First-principles data

VRu4Ge3 in I4/mmm, (100) surface, 8.4 Å film; r²SCAN; net magnetic moment μ 0.00 μB/atom
MgCd3Zn2O6 in Cm; HSE; theoretical widest DOS gap near the Fermi level EF 1.817 eV; theoretical energy of the lowest unoccupied state relative to the highest occupied state 1.817 eV
(010) PrRuSi2 surface in P2_1/m, 4.1 Å thick layer; PBEsol+SOC; net magnetic moment μ 0.55 μB/atom
Rb2AgBr3Cl in Amm2, neutral chlorine vacancy, 28-atom host supercell, chemical potentials taken from the elemental phases; PET-MAD-S 1.6 (machine-learned potential); formation energy E_f 1.24 eV